Calculated properties

At the r²SCAN level, silicon carbide (space group P63mc) (4H structure, (0001)[1-100] shear strain applied, other strain components free to relax) shows a shear force per unit deformed area at 1.4% shear strain of 2.42 GPa, a shear force per unit deformed area at 3.5% shear strain of 6.02 GPa, a shear force per unit deformed area at 7% shear strain of 11.8 GPa, a shear force per unit deformed area at 10.5% shear strain of 17.2 GPa, a shear force per unit deformed area at 14% shear strain of 22.1 GPa and a shear force per unit deformed area at 17.5% shear strain of 26.3 GPa. According to HSE, the point defect N_O in β-gallium(III) oxide (space group C2/m) (charge 0, spin 1/2, on the O site with 3 Ga at a mean 1.87 Å, about Cs symmetry, nucleus: O with 3 Ga at 1.84 to 1.95 Å, 2.99 Å from the atom with the most spin, mean of 2 alike) has an isotropic hyperfine interaction with the oxygen-17 nucleus of -1.25 MHz, an A_dip(¹⁷O) (A∥ = A_iso + 2A_dip) of -2.05 MHz, a ¹⁷O quadrupole coupling constant of 5.23 MHz, an EFG asymmetry (V_xx − V_yy)/V_zz of 0.38, a site spin magnetisation (Voronoi-cell integration) of 0.009 electrons and a l = 1 component of the spin population in the atom's PAW sphere of 0.009 electrons. At the rev-vdW-DF2 level, Cu substituted for one Ta atom 3.3 Å beneath the N-terminated (10-11) surface of ε-TaN shows a z(Cu) − z(top atoms of clean surface) of -3.22 Å, a distance of Cu from the ideal lattice position of 0.13 Å, a distance from the copper atom to its nearest nitrogen neighbor of 2.02 Å, a QTAIM charge of Cu of 0.41 e and a maximum relaxation distance of any host atom of 0.10 Å. According to RPBE//rev-vdW-DF2, Al(CH3)3I* dissociation into Al(CH3)2I* and CH3* on the Al/Sc-terminated Al3Sc(111) surface (remark: this method puts whole depositions too far uphill; an adsorbate has partly split) has a Δ_rE for separately adsorbed species of -0.22 eV. According to GGA-PBEsol, polar orthorhombic (Pca21) Hf0.5Zr0.5O2 with Mg on 3.12% of the cation sites and compensating vacancies on 1.56% of the O sites (clamped to the polar phase's (111) plane at -2% biaxial strain, in its own lowest orientation, one quasi-random Zr16Hf15MgO63 cell) (remark: not checked against measurements) has a shortest axis of the pseudocubic unit cell of 5.008 Å, a pseudocubic lattice parameter b_pc, with a_pc ≤ b_pc ≤ c_pc of 5.036 Å and a largest pseudocubic lattice parameter of 5.189 Å. At the ωB97M-V//ωB97X-D3(BJ) level, the gas-phase dissociative ionization e⁻ + ZrCl3(NHMe) → ZrCl3⁺ + NHMe + 2 e⁻ (remark: not checked against measurements) shows a thermochemical threshold at 0 K of 11.89 eV. According to r²SCAN, Au on Hf's site in HfO2 (space group Pca21) has an Au–O nearest-neighbour bond length for charge 0 of 2.02 Å, an off-center distance of the Au dopant, charge state 0 of 0.26 Å, an Au–O nearest-neighbour bond length for charge -1 of 2.00 Å, an off-center distance of the Au dopant, charge state -1 of 0.25 Å, an Au–O nearest-neighbour bond length for charge -2 of 2.08 Å and an off-center distance of the Au dopant, charge state -2 of 0.26 Å. At the LDA level, monoclinic P21/c ZrO2 doped with 25% Ti on the cation sites (0 GPa, Zr24Ti8O64 quasirandom supercell, single configuration) shows a mean static k value at fixed strain of 23.3, a smallest principal component of the clamped static dielectric tensor of 17.7, an intermediate principal component of the static permittivity tensor (clamped) of 24.4 and a largest principal static ε_r at constant strain of 27.7. At the LAK + Landauer transport level, the fcc Cu(111) / bcc Mo(110) junction (most stable of 3 small trial structures, stack order bottom-up, domain matching of 10:8 surface cells, strains within 0.9%, 6° in-plane rotation between close-packed directions, random site exchange of ~25% of atoms between the two interfacial planes) (remark: the same calculation in r2SCAN missed its lab check on sharp joins of pure metals; the mixing is imposed, and needn't be stable) shows a Sharvin-corrected specific resistance of 1.09 fΩ m², a mean probability of electron backscattering at the interface of 54.9 % and a Landauer conductance per unit area of 0.5023 ×10¹⁵ S/m². At the a collision-limit estimate on ωB97M(2)//PBE0-D3(BJ) level, the gas-phase reaction ZrF → Zr + F (remark: not checked against measurements; a ground state's spin is unsure; spin-orbit coupling is treated only roughly) shows a log10 of an upper bound on the high-pressure rate constant in s⁻¹ at 200 °C of -52.7, a log10 of an upper bound on the high-pressure rate constant in s⁻¹ at 300 °C of -40.8 and a log10 of an upper bound on the high-pressure rate constant in s⁻¹ at 400 °C of -32.5. At the HSE06 on r2SCAN geometries level, a Zn atom (bonded to 5 O; to 4 O without the defect; 2.17 Å from the defect) at an O vacancy (charge +2; the missing O was bonded to 1 Ga and 3 Zn; nearest metals Ga at 2.1 Å, Zn at 2.2 Å, Zn at 2.2 Å, Zn at 2.2 Å and Ga at 3.0 Å) in amorphous Ga-Zn oxide (Ga:Zn = 1:1) (remark: such values missed their lab check; a learned potential made the glass; includes a lasting rearrangement of the glass) shows a C_Q (e²qQ/h) of ⁶⁷Zn of 28.6 MHz. At the binary-encounter-Bethe (BEB) theory on Hartree-Fock orbitals with an ωB97M-V threshold level, gaseous TaFCl4 (name: tetrachlorofluorotantalum) (remark: not checked against measurements; Hartree-Fock's electronic state may differ from DFT's) shows a total electron ionization cross section at 12 eV of 0.0961 Å², a total electron ionization cross section at 15 eV of 1.12 Å², a total electron ionization cross section at 20 eV of 4.77 Å², a total electron ionization cross section at 30 eV of 10.1 Å², a total electron ionization cross section at 50 eV of 14.6 Å² and a total electron ionization cross section at 70 eV of 15.7 Å². At the r2SCAN with semicore states level, an O atom (bonded to 2 In and 1 Ga at 1.83 to 2.24 Å) in a-InGaZnO4 obtained at a quenching rate of 270 K ps⁻¹ (defect-free, melt-quenched sample 2) (remark: such values missed their lab check; a learned potential made the glass) shows a NQCC C_Q for ¹⁷O of 4.95 MHz. According to r2SCAN+rVV10, a single Ru adatom on Cu(100) with 0.25 ML Mo substituted into the top layer (remark: not checked against measurements; the added element's arrangement is assumed) has a surface migration energy by the hopping mechanism, easiest direction of 1.197 eV and an adatom–surface atom exchange barrier, E_ex of 0.884 eV. According to PBEsol ΔSCF on r2SCAN+rVV10 geometries, a B atom (bonded to 3 F, and to N of the surface) of intact adsorbed BF3 on AlN(0001) with its top Al layer fully capped by NH2 and NH3 in a 3:1 ratio (adsorbate coverage of 1.00 per nm²) (remark: its lab check passed, but had no case like this; the slab has an unscreened polarization field; the slab's own field lowers the top's lines by roughly 0.55 eV against the substrate's) has a B 1s BE (vs. E_vac of the adsorbate-free surface, one-point calibration to experiment) of 197.56 eV. According to HISS + one-dimensional multiphonon theory with HSE06 coupling, the point defect Mg_i in c-silicon (M_tot = 0 μ_B at q = +2, M_tot = 1 μ_B at q = +1) (remark: depends on the cell's size; from an extrapolated curve; other routes probably dominate; such values missed their lab check badly, and real capture can be far faster) has a σ_n (direct multiphonon, 300 K, q = +2) of 7.6e-22 cm². At the ωB97M-V//ωB97X-D3(BJ) level, the gas-phase dissociative electron attachment e⁻ + HfEtCl2 → HfCl2⁻ + C2H5 (remark: not checked against measurements) shows a thermochemical threshold at 0 K of 1.53 eV. According to PBE0-D3(BJ)//ωB97X-D3(BJ), the exchange reaction Ti(CH3)Cl3(g) + Si2H6(g) → TiHCl3(g) + CH3SiH2SiH3(g) (remark: not checked against measurements) has an enthalpy of the singlet transition state relative to the separated reactants at 298 K of 98.4 kJ/mol. At the r2SCAN+rVV10 level, (Nd, Ta) co-doped rutile TiO2 with 1 Nd and 1 Ta on Ti sites in 8 formula units (lowest in energy of the arrangements tried, cell shape and volume relaxed, space group P1) (remark: not checked against measurements; functionals give different forms of the rutile cell) shows an effective number of neighbours coordinating neodymium of 5.9, a maximum Nd displacement from the ideal position of 0.40 Å, a mean bond distance around Ta of 1.986 Å, a shortest Ta–ligand distance of 1.911 Å, an effective number of neighbours coordinating tantalum of 5.9 and a maximum Ta displacement from the ideal position of 0.13 Å. According to r2SCAN with HSE06 band edges, the point defect Cu_i in bixbyite dysprosia (remark: a lower state may be missing; the carriers may be the host's own; such peaks were too low in GaN) has a photoluminescence peak energy for radiative recombination of a conduction-band electron with the defect in charge state +2 of 2.66 eV. At the LAK level, YMgCu4 (space group F-43m) (remark: not checked against measurements) shows a ρ₀λ product (constant mean free path approximation) of 13.3 ×10⁻¹⁶ Ω m². According to LAK on r2SCAN geometries, an In atom (with a share of the trapped electrons; neighbours O at 2.11, 2.18, 2.21 and 2.28 Å; nearest metal In at 3.02 Å; 1.96 Å from the defect) at an O vacancy (charge 0; the missing O was bonded to 3 In and 1 Zn; nearest metals In at 2.0 Å, In at 2.0 Å, In at 2.7 Å, Zn at 2.7 Å and Zn at 2.9 Å) in amorphous In-Zn-O with In:Zn = 1:3 (remark: such values missed their lab check, which had only other elements; a learned potential made the glass; it may ionize in a larger cell) has a ¹¹⁵In quadrupole coupling C_Q (eQV_zz/h) of 223 MHz and an electric-field-gradient (EFG) asymmetry η of 0.54. At the r²SCAN level, LaNi2Si (space group R-3m) (remark: not checked against measurements) shows an electron-phonon coupling constant λ of 0.359, a transport electron-phonon coupling constant λ_tr along a of 0.343, a transport electron-phonon coupling constant λ_tr along c of 0.426 and an ω_ln (log-averaged phonon frequency) of 14.3 meV. According to r²SCAN, ruthenium aluminide (space group Pm-3m) (stretched along [211], otherwise unconstrained) has an initial modulus of elasticity of 306 GPa. According to HISS, an N dangling bond (backed by three Ga) with O in place of the N near the interface of Al2SiO5 on GaN(0001) (at a depth of 1.2 Å in GaN, measured from interface 2 between its N face (000-1) and Al2SiO5) (remark: one site in one model; shallow levels aren't counted) has a charge state with minimum formation energy at the GaN VBM of 2 e and a stable defect charge state at E_F = E_C of GaN of 0.00 e. At the r2SCAN+rVV10 level, a polar Pca2_1 Hf0.5Zr0.5O2(111) slab between the (0001) faces of two ruthenium electrodes shorted together (6 cation planes thick, ordered alloy, hcp Ru strained to fit the film, abrupt single-domain model, polarization counted from cubic fluorite, with 1/2 F added for each outermost cation at its top interface, polarized toward the top interface, at the interface that the polarization points away from) (remark: not checked against measurements) shows an O(film)–Ru(electrode) contacts per unit interface area of 11.0 per nm², a minimum d(O–Ru) across the interface (film O, electrode Ru) of 1.98 Å, a mean contact distance d(O_film–Ru_electrode) of 2.18 Å, a Zr(film)–Ru(electrode) contacts per unit interface area of 17.7 per nm², a minimum d(Zr–Ru) across the interface (film Zr, electrode Ru) of 2.97 Å and a mean contact distance d(Zr_film–Ru_electrode) of 3.45 Å. At the ωB97M-V//ωB97X-D3(BJ) level, the gas-phase dissociative electron attachment e⁻ + CoI → Co⁻ + I (remark: not checked against measurements; includes a large, rough spin-orbit shift) shows a thermochemical threshold at 0 K of 1.93 eV. At the HISS level, oxygen interstitial defect in a-In-Ga-O, In/Ga = 1/5 (at a site where it rests at charge 0 as a peroxide ion, with O bonded to Ga at 1.85 Å, Ga at 2.34 Å, and O bonded to Ga at 1.96 Å, In at 2.18 Å, Fermi level at the conduction band minimum, against ½O2) (remark: a learned potential made the glass; not checked against measurements, and a related check on crystals missed; one site in one model) shows an E^f (q = 0) of 1.13 eV. At the r²SCAN level, a Ga atom (bonded to 4 O; 3.22 Å from the defect) at an O vacancy holding one H (charge +1; as H on metal; the missing O was bonded to 1 In and 2 Ga; nearest metals Ga at 2.1 Å, Ga at 2.5 Å, In at 3.1 Å, Ga at 3.2 Å and Ga at 3.6 Å) in amorphous In-Ga-O with In:Ga = 2:1 (remark: not checked against measurements; a learned potential made the glass; without the cell's charged background, about 0.2 eV higher per unit of positive charge; with the core hole its sign may differ) shows a Ga 1s XPS binding energy shift (initial-state approximation) referenced to the mean of all Ga sites in the defect-free film of 0.11 eV and a Ga 1s binding energy shift in the initial-state approximation, relative to the same atom without the defect of 0.05 eV. According to HSE06 on r2SCAN geometries, an O atom (bonded to 4 In; 3.39 Å from the defect) at interstitial H (charge +1; as a hydroxyl; nearest metals In at 2.5 Å, In at 2.5 Å, In at 2.6 Å, In at 2.7 Å and In at 2.8 Å) in non-crystalline In2O3 (remark: such values missed their lab check; a learned potential made the glass) has a NQCC C_Q for ¹⁷O of -2.15 MHz. At the B3LYP-D4/C-PCM level, Hf(OH)2F-OHf(OH)3 in water (starting structure, before any attack on the bond at the dash) shows a Hf–O distance to the leaving group of 1.962 Å. According to r²SCAN, Pt_Ir at the (111) intrinsic stacking fault in iridium (space group Fm-3m) (remark: this method missed its lab check) has a change in fault energy per 1% of sites, estimated for a dilute random solid solution of 0.1 mJ/m².